Computed values

Pr2Ni2Cd in P4/mbm was studied in r2SCAN, where its E_form equals -0.30 eV per atom. Within HSEsol, GaAlSb2 in I-42d is found to have an E_form of -0.24 eV per atom. ScMoSi in P-62m was studied in r2SCAN, where its E_form equals -0.51 eV per atom. cadmium orthosilicate in R-3 was studied in r2SCAN, where its E_form equals -2.01 eV per atom. Within r2SCAN, Fe5Sn7 in I4mm is found to have an E_form of 0.16 eV per atom. Within r2SCAN+rVV10, Ba4Ag3Zn in Pmm2 is found to have an E_form of -0.21 eV per atom. Within r2SCAN, Rh3Te8 in R-3 is found to have an E_form of -0.39 eV per atom. LiGdSb2 in P4/nmm was studied in r2SCAN, where its E_form equals -0.93 eV per atom. Within r2SCAN, Li11TiSb5 in Cm is found to have an E_form of -0.68 eV per atom. Ga4As3P in P-43m was studied in r2SCAN, where its E_form equals -0.47 eV per atom. Cd2Mn3O8 in C2/m was studied in r2SCAN, where its E_form equals -1.85 eV per atom. Within r2SCAN, Li2IrIn in F-43m is found to have an E_form of -0.32 eV per atom. RbNa2YI6 in C2 was studied in r2SCAN+rVV10, where its E_form equals -1.55 eV per atom. pyrite-type CdSe2 in Pa-3 was studied in r2SCAN+rVV10, where its E_form equals -0.47 eV per atom. Within r2SCAN, CsAsCl4 in P21/c is found to have an E_form of -1.31 eV per atom. Within r2SCAN, Sc12Co5Al in Immm is found to have an E_form of -0.21 eV per atom.